W on Se's site beside a vacancy of Se across the layer in free-standing monolayer 2H-WSe2 was studied in DFT-HSE06 (remark: not checked against measurements), where its formation energy when neutral (from bcc W and solid Se) equals 8.68 eV, its formation energy of the neutral defect under W-rich conditions equals 6.73 eV and its formation energy of the neutral defect under Se-rich conditions equals 10.62 eV.
Within r2SCAN+rVV10, (Hf_MoV_S) pair in suspended monolayer 2H-MoS2 (remark: a lower bound, as the guest's own compounds aren't counted; not checked against measurements) is found to have an uncharged-defect formation energy (Mo-rich, μ_Hf from bulk hcp Hf) of 0.94 eV and an uncharged-defect formation energy (S-rich, μ_Hf from bulk hcp Hf) of -0.45 eV.
P_Se in free-standing monolayer 2H-MoSe2 was studied in rev-vdW-DF2 (remark: not checked against measurements), where its formation energy when neutral (from black P and solid Se) equals 1.42 eV.
Within rev-vdW-DF2, Ti substitution at W paired with a neighbouring H adatom, free-standing 2D 2H-WS2 (remark: the same atoms are lower as another defect; a lower bound, as the guest's own compounds aren't counted; not checked against measurements) is found to have a formation energy of the uncharged defect under tungsten-rich conditions, with titanium from hexagonal close-packed titanium and hydrogen from H2 gas of 0.03 eV and a formation energy of the uncharged defect under sulfur-rich conditions, with titanium from hexagonal close-packed titanium and hydrogen from H2 gas of -2.46 eV.
Within DFT-HSE06, vacancy–impurity complex C_B–V_N in 2D h-BN (free-standing monolayer) (remark: not checked against measurements) is found to have a formation energy when neutral (from graphite, α-B and N2 gas) of 10.30 eV.
O_Te in free-standing monolayer GaTe was studied in r2SCAN+rVV10 (remark: not checked against measurements), where its formation enthalpy of the neutral defect with respect to O2(g) and Te(s) equals -1.49 eV.
Within r2SCAN+rVV10, Y_Te in free-standing monolayer 2H-MoTe2 (remark: not checked against measurements) is found to have a formation energy when neutral (from hcp Y and solid Te) of 0.98 eV.
F_O in free-standing monolayer SnO was studied in r2SCAN+rVV10 (remark: a lower bound, as the guest's own compounds aren't counted; not checked against measurements), where its defect formation energy in the neutral charge state, Sn-rich limit, F2 gas as the F reservoir equals -2.32 eV and its defect formation energy in the neutral charge state, O-rich limit, F2 gas as the F reservoir equals 0.31 eV.
Within r2SCAN+rVV10, Ru substituting for Hf in free-standing monolayer 1T-HfS2 (remark: not checked against measurements) is found to have a formation energy when neutral (from hcp Ru and hcp Hf) of 5.27 eV.
I_Se in free-standing monolayer InSe was studied in rev-vdW-DF2 (remark: depends on the cell's size; its spin or shape changed in this method; not checked against measurements), where its formation energy in the 0 charge state from solid I and solid Se equals 1.06 eV.
OH on S's site in free-standing monolayer 1T-SnS2 was studied in rev-vdW-DF2 (remark: depends on the cell's size; a lower bound, as the guest's own compounds aren't counted; not checked against measurements), where its E_form (neutral), Sn-rich, O from O2(g) and H from H2(g) equals -2.36 eV and its E_form (neutral), S-rich, O from O2(g) and H from H2(g) equals -1.81 eV.